Computed values

Within rev-vdW-DF2//r2SCAN+rVV10, the etch step (*O)SiF3 + HF(g) → *OH + SiF4(g) (HF breaking the last Si-O back bond; once the site has reacted with 2 HF) on α-cristobalite SiO2(101) with 4.9 NH2 per nm² (1.63 nm² cell) (remark: r2SCAN+rVV10 missed its lab check on barriers; the surface is metastable, as it has a lower form) is found to have an activation barrier (from the adsorbed state) of 1.10 eV, a transition-state energy (relative to the separated reactants) of 0.34 eV and a reverse barrier (from the adsorbed products) of 0.61 eV.